Simulation summary

## tetragonal Te2V5 (space group I4/mmm)
r2SCAN+D3(BJ) results
E_f: -0.14 eV per atom

## cubic perovskite lead metastannate
PBEsol results
E_f: -1.46 eV per atom

## orthorhombic PtRh6Zn (space group Cmmm)
MACE-MPA-0 (machine-learned potential) results
E_f: -0.10 eV per atom

## NbMnAl (space group P63/mmc)
LDA results
E_f: -0.12 eV per atom

## monoclinic Br7SrTa (space group P21/m)
PET-MAD-S 1.6 (machine-learned potential) results
E_f: -1.57 eV per atom

## GaAl4PAs4 (space group R3m)
SCAN results
E_f: -0.58 eV per atom

## MoV2C (space group Cmcm)
PBEsol results
E_f: -0.31 eV per atom

## rhombohedral AgAu2Ba4Bi (space group R3m), R3m order with 75% unlike pairs
PET-OMat-S (machine-learned potential) results
E_f: -0.65 eV per atom

## orthorhombic SO2 (sulphur dioxide) (space group Aea2)
rev-vdW-DF2 results
E_f: -1.18 eV per atom

## monoclinic MgGeO3 (magnesium metagermanate) (space group P21/m)
rev-vdW-DF2 results
E_f: -2.29 eV per atom
observed: MgGeO3 (phase not stated): formation enthalpy -1208.3 kJ/mol, or -2.5046 eV/atom (298 K)

## TaCoNi2 (space group P4/mmm)
RPA@PBEsol results
remark: doubtful: it includes the strain energy of another functional's geometry
E_f: -0.26 eV per atom

## monoclinic BMnSn (space group P21/m)
PET-OMat-S (machine-learned potential) results
E_f: 0.24 eV per atom

## rhombohedral BaIrF6 (barium hexafluoroiridate(IV)) (space group R-3m)
SOGGA results
remark: doubtful: it includes the strain energy of another functional's geometry
E_f: -2.40 eV per atom

## monoclinic AgCuO2 (space group P21/c)
vdW-DF-cx results
E_f: -0.53 eV per atom

## Pt6PbAl (space group P4/mmm)
r2SCAN-L results
E_f: -0.40 eV per atom

## tetragonal CoPtTiZn (space group I-4m2)
HSE06 results
remark: doubtful: it includes the strain energy of another functional's geometry
E_f: -0.77 eV per atom